First-principles data

With r²SCAN+rVV10, we obtain for TlZnGaBr$_4$ (space group #11) an energy above hull of 62 meV/atom, a cohesive energy of 2.70 eV/atom, a density of 5.10 g/cm³ and a formation energy with spin-orbit coupling of -0.819 eV/atom.